DFT results

4H-SiC (space group P63mc), Ca on Si's site, 4H polytype, quasi-cubic (k) Si site, charge +1, 3 unpaired electrons, no free-carrier scattering, 1e20 defects/cm³ by PBEsol (partly with r2SCAN force constants) + T-matrix and Boltzmann transport (remark: the same calculation in r2SCAN missed its lab check on dopants that give free carriers; the defect's scattering is probably a little low; leaves out scattering by the defect's spin or reorientation; from a small supercell, whose images affect the defect strongly) => lattice thermal conductivity perpendicular to the c axis at 300 K 155 W/(m K), lattice contribution to the thermal conductivity in the c direction at 300 K 135 W/(m K)